Sc4SiSe3 (I4/mmm) was studied in HSE06, where its average DOS within approximately ±0.2 eV of the Fermi level equals 0.317 states/eV per atom.

MgCo3Al2 (P4/mmm) was studied in HSE06, where its average DOS within approximately ±0.2 eV of the Fermi level equals 0.211 states/eV per atom.

ordered Hf0.75Ti0.25C (P4/mmm, #123) was studied in WC, where its average DOS within approximately ±0.2 eV of the Fermi level equals 0.149 states/eV per atom.

Within PBEsol, Al3BaSi (I4mm, #107) is found to have an average DOS within approximately ±0.2 eV of the Fermi level of 0.372 states/eV per atom, a polycrystalline shear modulus in the Voigt-Reuss-Hill approximation of 34.87 GPa, a Young's modulus (Voigt–Reuss–Hill average) of 87.54 GPa, an elastic stiffness c11 of 82.54 GPa, an elastic stiffness c12 of 38.11 GPa and an elastic stiffness c13 of 51.49 GPa.

GaNiLa2C (P4/mmm, #123) was studied in PBEsol, where its average DOS within approximately ±0.2 eV of the Fermi level equals 0.880 states/eV per atom, its polycrystalline shear modulus in the Voigt-Reuss-Hill approximation equals 37.52 GPa, its Young's modulus (Voigt–Reuss–Hill average) equals 98.70 GPa, its elastic stiffness c11 equals 152.1 GPa, its elastic stiffness c12 equals 43.00 GPa and its elastic stiffness c13 equals 47.53 GPa.

Within r2SCAN+D3(BJ), Sn3Se4Te2 (P3m1) is found to have an average DOS within approximately ±0.2 eV of the Fermi level of 0.160 states/eV per atom.

Within PBEsol, C49 ZrSi2 (+3% uniaxial deformation along [100]) is found to have an average DOS within approximately ±0.2 eV of the Fermi level of 0.262 states/eV per atom, an E_strain of 8.944 meV/atom and a stress along the uniaxial loading direction (positive for tension) of 5.779 GPa.

AlZn2Ca2 (Immm, #71) was studied in r²SCAN, where its average DOS within approximately ±0.2 eV of the Fermi level equals 0.418 states/eV per atom.

Within optB86b-vdW, MoAl2 (Cmmm) is found to have an average DOS within approximately ±0.2 eV of the Fermi level of 0.715 states/eV per atom.

Within MN12-L, AlAg2Y3 (P4/mmm, #123) is found to have an average DOS within approximately ±0.2 eV of the Fermi level of 0.640 states/eV per atom.

Cu2Ti3 (I4/mmm, #139) (2 GPa) was studied in HSE06, where its average DOS within approximately ±0.2 eV of the Fermi level equals 0.723 states/eV per atom.

Ti5Cu (Cmmm) was studied in HSE06, where its average DOS within approximately ±0.2 eV of the Fermi level equals 1.001 states/eV per atom.